MAX-phase Mn2GaC: theory against experiment

Lattice constant a: calculated: DFT-r2SCAN 2.885 Å | lab: 2.9 Å
Density: calculated: DFT-r2SCAN 7.05 g/cm³; r2SCAN+rVV10 7.11 g/cm³; DFT-PBE 7.17 g/cm³ | lab: 6.96 g/cm³ (theoretical density from lattice parameters)
Lattice constant c: calculated: DFT-r2SCAN 12.56 Å | lab: 12.55 Å